We ran a search for surface states (r²SCAN) on Pb3Ti2O7 (space group I4/mmm) and found that its theoretical extent of unoccupied surface states into the band gap is 0.00 eV, its theoretical energy by which filled surface states extend into the bandgap is 0.00 eV and its theoretical total extent of surface states into the band gap is 0.00 eV.
We ran a search for surface states (r²SCAN+rVV10) on Ag₂CdSnTe₄ (space group I-42m) (remark: a narrow gap among heavy atoms, without spin-orbit coupling) and found that its theoretical extent of unoccupied surface states into the band gap is 0.00 eV, its theoretical energy by which filled surface states extend into the bandgap is 0.00 eV and its theoretical total extent of surface states into the band gap is 0.00 eV.
When wurtzite boron phosphide is calculated with a search for surface states (r²SCAN), the theoretical extent of unoccupied surface states into the band gap is 0.72 eV, the theoretical energy by which filled surface states extend into the bandgap is 0.00 eV and the theoretical total extent of surface states into the band gap is 0.72 eV.
We ran a search for surface states (r²SCAN) on CdIn4As4Se (space group R3m) (remark: may differ on a face or cut of like energy) and found that its theoretical extent of unoccupied surface states into the band gap is 0.00 eV, its theoretical energy by which filled surface states extend into the bandgap is 0.08 eV and its theoretical total extent of surface states into the band gap is 0.08 eV.
We ran a search for surface states (r²SCAN+rVV10) on MgGa2SiN4 (space group I-42m) (remark: may differ on a face or cut of like energy) and found that its theoretical extent of unoccupied surface states into the band gap is 0.35 eV, its theoretical energy by which filled surface states extend into the bandgap is 0.45 eV and its theoretical total extent of surface states into the band gap is 0.80 eV.
We ran a search for surface states (r²SCAN) on CdHg₂S₄Zn (space group I-42m) and found that its theoretical extent of unoccupied surface states into the band gap is 0.00 eV, its theoretical energy by which filled surface states extend into the bandgap is 0.00 eV and its theoretical total extent of surface states into the band gap is 0.00 eV.